orthorhombic PtFe2Mn [No. 25], lead-for-platinum substitution (Pb(Pt)) (8-fold site), 25% Pb doping
functional: SCAN
electronic DOS in a window of about ±0.4 eV centered on the Fermi energy: 0.701 states/eV per atom
degree of spin polarisation around EF: -52.77 %
cell spin magnetic moment: 39.14 μ_B
max. atomic spin moment ms: 3.713 μ_B

orthorhombic HfTi2CN2 [No. 71], bismuth-for-titanium substitution (Bi(Ti)), 25% Bi-doped, at a (100) biaxial strain of -0.8% (ordered structure's axes)
functional: DFT (r2SCAN)
electronic DOS in a window of about ±0.4 eV centered on the Fermi energy: 0.326 states/eV per atom

monoclinic Ti4C3 [No. 12], neutral carbon vacancy (V(C)) (5-fold site), 28-atom supercell at +3% (10-10) epitaxial strain
functional: DFT (PBEsol)
electronic DOS in a window of about ±0.4 eV centered on the Fermi energy: 0.710 states/eV per atom

rhombohedral Sn6CuAu4Ag [No. 146]
functional: DFT (r2SCAN)
electronic DOS in a window of about ±0.4 eV centered on the Fermi energy: 0.347 states/eV per atom

B2 GaCo [No. 221]
functional: DFT (PBE)
remark: doubtful
electronic DOS in a window of about ±0.4 eV centered on the Fermi energy: 0.599 states/eV per atom

NbSiC2 [P63mc]
functional: TPSS
electronic DOS in a window of about ±0.4 eV centered on the Fermi energy: 0.386 states/eV per atom

orthorhombic WCoP [No. 62]
functional: DFT (PBE)
electronic DOS in a window of about ±0.4 eV centered on the Fermi energy: 0.639 states/eV per atom

TiNb2Mo4 [Cm]
functional: r2SCAN+SOC
electronic DOS in a window of about ±0.4 eV centered on the Fermi energy: 0.788 states/eV per atom